DFT results

Q: What does PBE0-D3(BJ)//ωB97X-D3(BJ) give for the gas-phase dissociative ionization e⁻ + Ta(vinyl)F4 → TaF4 + C2H3⁺ + 2 e⁻ (remark: not checked against measurements)?
A: The 0 K thermochemical threshold energy is 12.02 eV.

Task: estimate the PBEsol on rescaled r²SCAN geometries result for a free-standing 1.17 nm thick (010) film of NiSi (Pnma) (7 atomic layers, with 3.5 H atoms/nm² adsorbed in an ordered layer on the top face, 300 K, current along [100]) (remark: not checked against measurements).
Answer: ballistic electrical conductance per unit transverse length 7.54 G₀/nm, specific ballistic conductance G_b/A 0.502 ×10¹⁵ S/m², ratio of ballistic conductance per cross-sectional area to that of the bulk 0.767, (σ/τ)/(σ/τ)_bulk at equal constant τ 0.490 and ballistic conductance relative to the clean film along the same crystal direction 0.836

Task: estimate the PBE0-D3(BJ) result for the gas-phase reaction Al(N(CH3)2)2(EtCp) → Al(cyclo[C(CHCH3)CHCHCHCH])(N(CH3)2) + HN(CH3)2 (remark: not checked against measurements).
Answer: heat of reaction, ΔH, at 298 K 227.4 kJ/mol and entropy change on reaction at a temperature of 298 K and a pressure of 1 bar 184 J/(mol K)

Q: What does r²SCAN on r²SCAN+rVV10 geometries give for an isolated slab with 8 metal-atom layers built from bulk ferroelectric Pca21 HfO2 in the (011) orientation (polar c axis, 1 NH substituting for O per face in a 37 Å² surface cell) (remark: not checked against measurements; it may have no barrier to the lower form; sensitive to the arrangement of H; only metastable)?
A: The ΔE_vac (P+ surface minus P− surface) is -1.29 eV.

Task: estimate the r2SCAN meta-GGA result for S_Cu at the metastable Σ5 (310)[001] STGB in θ-CuAl2 (substitutional at a Cu site 1.4 Å from the GB plane, one solute per 0.91 nm²) (remark: not checked against measurements; the solute relaxes over 1 Å off that site).
Answer: segregation energy from substitutional solution in the CuAl2 bulk (negative when the solute is bound) -1.02 eV

Task: estimate the r2SCAN meta-GGA result for As on Al's site in wurtzite AlN (P63mc) (neutral).
Answer: separation between the arsenic atom and each of its 3 nearest nitrogen atoms 1.94 Å, As–N bond-stretching force constant (3 nearest N neighbours) 8.6 eV/Å², As–N distance (4th nearest N atom) 2.66 Å and As–N stretching force constant for the 4th nearest N atom 0.7 eV/Å²

Task: estimate the HSE06 on r²SCAN geometries result for an In atom (bonded to 6 O at 2.07 to 2.50 Å) in amorphous In-Ga-Zn oxide (In:Ga:Zn = 5:1:3) (defect-free, quenched sample 4) (remark: such values missed their lab check, which had only other elements; a learned potential made the glass).
Answer: ¹¹⁵In NQCC (C_Q) -279 MHz

Task: estimate the HSE06 on r²SCAN geometries result for an In atom (bonded to 5 O at 2.05 to 2.32 Å) in amorphous multicomponent oxide with In, Ga and Zn cations in a mole ratio of 1:3:2 (defect-free, melt-quenched sample 7) (remark: such values missed their lab check, which had only other elements; a learned potential made the glass).
Answer: ¹¹⁵In NQCC (C_Q) -374 MHz